Calculated properties

compound, system, functional, remark, clean-wall barrier for an equal wall area [eV]
180° domain wall on (010) in ferroelectric orthorhombic Pca2_1 Hf0.5Zr0.5O2 with Ta substituted for Hf at the wall, "same tetragonal pattern in both domains, no polar-layer offset, cation species alternating by plane along [001], defect charge +1, site (0, 0, 0) of the nonpolar parent cell, wall area per defect 53 Å², wall moving by the shift-inside path (O stays within its cation tetrahedron)", r2SCAN+rVV10, not checked against measurements, 0.141
paired Y_Hf and V_O at the 180° DW on (100) in o-HfO2 (Pca2_1), "with the tetragonal pattern reversed and the polar layers in register, charge +1, defect at (0, 0, 0) and (-0.25, -0.25, 0.25) of the non-polar parent's cell, 3-fold O site, one defect per 51 Å² of wall, wall moving with oxygen crossing the cation plane", HSE06 on r2SCAN+rVV10 geometries, not checked against measurements, 0.097
wurtzite AlN with a nitrogen vacancy at a 180° domain wall on the (10-10) plane, "inversion domain boundary of zigzag IDB* type, charge state +1, wall area per defect 93 Å², wall advancing as a flat plane", LDA on r2SCAN+rVV10 geometries, not checked against measurements, 2.976
Sc substituting for Ga paired with O substituting for N at the 180° domain wall on (10-10) in wurtzite GaN, "IDB*-type inversion domain wall (zigzag), defect in the +1 charge state at (0.333, 0.667, 0) and (0.333, 0.667, -0.5) of the non-polar reference cell, areal defect density 1/99 Å⁻², flat-wall migration", PBEsol on r2SCAN+rVV10 geometries, not checked against measurements, 3.305
paired Y_Zr and V_O at the 180° DW on (100) in o-ZrO2 (Pca2_1), "with the tetragonal pattern reversed and the polar layers in register, charge +1, defect at (0, 0, 0) and (0.25, -0.25, 0.25) of the non-polar parent's cell, 3-fold O site, one defect per 51 Å² of wall, wall moving with oxygen crossing the cation plane", LDA on r2SCAN+rVV10 geometries, not checked against measurements, 0.103
paired Gd_Hf and V_O at the 180° DW on (010) in o-HfO2 (Pca2_1), "Pbca-type DW (tetragonal-mode reversal, no polar-layer shift), charge state +1, complex at (0, 0, 0) and (0.25, -0.25, -0.25) of the nonpolar parent, 3-coordinate O site, 53 Å² of DW per complex, DW migration with O crossing the cation plane", r2SCAN+rVV10, not checked against measurements, 0.826
Sc substituting for Al paired with O substituting for N at the 180° domain wall on (21-30) in wurtzite AlN, "an IDB* broken by a kink at every 2.5 cells, which steps forward by shifting these kinks along, carrying one defect of charge +1 on every 82 Å² of wall, placed at (0.333, 0.667, 0) and (-0.333, 0.333, 0) in the cell of the non-polar parent", PBEsol on r2SCAN+rVV10 geometries, not checked against measurements, 0.940
180° domain wall on (010) in ferroelectric orthorhombic Pca2_1 HfO2 with Ta substituted for Hf at the wall, "opposite tetragonal-mode signs in the two domains, no polar-layer offset (locally Pbca), q = +1, defect at nonpolar parent coordinates (0, 0, 0), 53 Å² of DW per defect, DW motion with O crossing the cation plane", LDA on r2SCAN+rVV10 geometries, not checked against measurements, 0.840
180° domain wall on (100) in ferroelectric orthorhombic Pca2_1 Hf0.5Zr0.5O2 with Y substituted for Hf at the wall, "with the tetragonal pattern reversed and the polar layers in register, cations ordered in planes that alternate along c, charge -1, defect at (0, 0, 0) of the non-polar parent's cell, one defect per 51 Å² of wall, wall moving with oxygen crossing the cation plane", r2SCAN on r2SCAN+rVV10 geometries, not checked against measurements, 0.105
substitutional Sc on the Al site with a paired N vacancy at the 180° domain boundary on the (21-30) plane in wurtzite AlN, "an IDB* broken by a kink at every 2.5 cells, which steps forward by shifting these kinks along, carrying one defect of charge +1 on every 82 Å² of wall, placed at (0.333, 0.667, 0) and (0.333, 0.667, 0.5) in the cell of the non-polar parent", LDA on r2SCAN+rVV10 geometries, not checked against measurements, 0.976
paired La_Hf and V_O at the 180° DW on (010) in o-HfO2 (Pca2_1), "Pbca-type DW (tetragonal-mode reversal, no polar-layer shift), charge state +1, complex at (0, 0, 0) and (-0.25, -0.25, -0.25) of the nonpolar parent, 3-coordinate O site, 53 Å² of DW per complex, DW migration with O crossing the cation plane", HSE06 on r2SCAN+rVV10 geometries, not checked against measurements, 0.930
"F_O point defect in R3c LiNbO3, located at the 180° domain wall with wall plane (11-20)", "Y wall, defect charge +1, fractional position (0.25, 0.625, 0.875) in the non-polar parent's rhombohedral cell, areal density one defect per 82 Å²", PBEsol on r2SCAN+rVV10 geometries, not checked against measurements, 0.172
Mg dopant on the Al sublattice at the (10-10)-plane 180° domain wall in wurtzite AlN, "inversion domain boundary of zigzag IDB* type, charge state -1, wall area per defect 185 Å², wall advancing as a flat plane", r2SCAN+rVV10, not checked against measurements, 6.034
180° domain wall on (010) in ferroelectric orthorhombic Pca2_1 ZrO2 with Si substituted for Zr at the wall, "no sign change of the tetragonal X_2⁻ mode, polar layers in register, net charge 0, defect at fractional position (0, 0, 0) of the nonpolar parent, wall area 54 Å² per defect, wall migration by the shift-inside path (O stays in its cation tetrahedron)", r2SCAN+rVV10, not checked against measurements, 0.096
Li dopant on the Al sublattice at the (11-20)-plane 180° domain wall in wurtzite AlN, "armchair IDB, q = -2, 1 defect per 107 Å² of wall, rigid planar wall motion", r2SCAN on r2SCAN+rVV10 geometries, not checked against measurements, 2.048
proton bound to O at the 180° domain wall on (100) in tetragonal BaTiO3, "under SrTiO3 epitaxial constraint on a and b, charge state +1, defect at (0, 0.5, 0.5) in paraelectric-cell coordinates, wall area per defect 65 Å², wall advancing as a flat plane", r2SCAN+rVV10, not checked against measurements, 0.296